{"compound": "low-density amorphous InGaZnO4 (4.75 g/cm³)", "system": "In atom (neighbours O at 2.02, 2.07, 2.12, 2.19 and 2.35 Å; nearest metal Zn at 3.11 Å; 3.92 Å from the defect) at an O vacancy (charge +1; the missing O was bonded to 1 In, 2 Ga and 1 Zn; nearest metals Ga at 1.9 Å, Ga at 2.1 Å, In at 2.3 Å, Zn at 2.5 Å and Ga at 2.9 Å)", "method": "HSE06 on r²SCAN geometries", "remark": "not checked against measurements; a learned potential made the glass; this method's Ga and In couplings were 30 to 70% too small in two measured radicals; the isotropic part lacks core polarization; this form is never the stable one in HSE06", "isotropic ¹¹⁵In hyperfine coupling [MHz]": 153, "principal ¹¹⁵In hyperfine value (smallest in size) [MHz]": 151, "principal ¹¹⁵In hyperfine value (middle in size) [MHz]": 151, "principal ¹¹⁵In hyperfine value (largest in size) [MHz]": 156}
{"compound": "non-crystalline In–Ga–Zn oxide with [In]:[Ga]:[Zn] = 4:1:1", "system": "In atom (neighbours O at 2.11, 2.14, 2.17, 2.26, 2.28 and 2.61 Å; nearest metal In at 3.22 Å; 4.19 Å from the defect) at an O vacancy (charge +1; the missing O was bonded to 4 In; nearest metals In at 2.2 Å, In at 2.2 Å, In at 2.3 Å, In at 2.7 Å and In at 3.8 Å)", "method": "LAK on r²SCAN geometries", "remark": "not checked against measurements; a learned potential made the glass; it may ionize in a larger cell; the isotropic part lacks core polarization; this form is never the stable one in HSE06", "isotropic ¹¹⁵In hyperfine coupling [MHz]": 160, "principal ¹¹⁵In hyperfine value (smallest in size) [MHz]": 158, "principal ¹¹⁵In hyperfine value (middle in size) [MHz]": 158, "principal ¹¹⁵In hyperfine value (largest in size) [MHz]": 163}
{"compound": "amorphous In-Zn oxide (In:Zn = 5:1)", "system": "In atom (neighbours O at 2.03, 2.09, 2.13, 2.16 and 2.23 Å; H at 2.03 Å; nearest metal In at 3.17 Å; 2.03 Å from the defect) at interstitial H (charge 0; as H on metal; nearest metals In at 2.0 Å, In at 2.1 Å, Zn at 3.1 Å, In at 3.2 Å and In at 3.5 Å)", "method": "r2SCAN", "remark": "a learned potential made the glass; the structure isn't a minimum in HSE06; this method's Ga and In couplings were 30 to 70% too small in two measured radicals; the isotropic part lacks core polarization; this form is never the stable one in HSE06", "isotropic ¹¹⁵In hyperfine coupling [MHz]": -334, "principal ¹¹⁵In hyperfine value (smallest in size) [MHz]": -314, "principal ¹¹⁵In hyperfine value (middle in size) [MHz]": -340, "principal ¹¹⁵In hyperfine value (largest in size) [MHz]": -347}
{"compound": "non-crystalline In–Ga–Zn oxide with [In]:[Ga]:[Zn] = 2:1:2", "system": "In atom (neighbours O at 2.05, 2.07, 2.13, 2.26, 2.27 and 2.45 Å; nearest metal Ga at 3.07 Å; 3.56 Å from the defect) at an O vacancy holding two H (charge +1; as two H on metals; the missing O was bonded to 3 In and 1 Zn; nearest metals In at 2.0 Å, Zn at 2.1 Å, In at 2.3 Å, In at 2.5 Å and Zn at 3.6 Å)", "method": "HSE06 on r²SCAN geometries", "remark": "a learned potential made the glass; the structure isn't a minimum in HSE06; this method's Ga and In couplings were 30 to 70% too small in two measured radicals; the isotropic part lacks core polarization; this form is never the stable one in HSE06", "isotropic ¹¹⁵In hyperfine coupling [MHz]": -43.0, "principal ¹¹⁵In hyperfine value (smallest in size) [MHz]": -42.1, "principal ¹¹⁵In hyperfine value (middle in size) [MHz]": -43.2, "principal ¹¹⁵In hyperfine value (largest in size) [MHz]": -43.6}